Computed values

We ran r2SCAN+rVV10 on the etch step (*O)2SiF2 + HCl(g) → (*O)SiClF2 + *OH (HCl breaking the Si-O back bond) on α-quartz SiO2(0001) with a surface F density of 9.7 nm⁻² (1.44 nm² slab model) and found that its change in the cell's outward dipole (at the transition state, from the surface before the step) is -0.18 e Å and its change in the cell's outward dipole (with the products adsorbed, from the surface before the step) is 0.04 e Å.
We ran r2SCAN+rVV10 on the reaction AsH3(g) + Cl* → AsH2* + HCl(g) (exchange with a surface group; the two bonds swap partners) at a surface Si atom on Cl-covered Si(111) (1.15 nm² cell) and found that its change in the cell's outward dipole (at the transition state, from the surface before the step) is 0.24 e Å, its Hirshfeld charge of the reacting Si atom (at the transition state) is 0.05 e, its Hirshfeld charge of the reacting Cl atom (at the transition state) is -0.18 e, its Hirshfeld charge of the reacting As atom (at the transition state) is 0.17 e, its Hirshfeld charge of the reacting H atom (at the transition state) is 0.01 e and its change in the cell's outward dipole (after the step, with any gaseous product gone, from the surface before the step) is 0.11 e Å.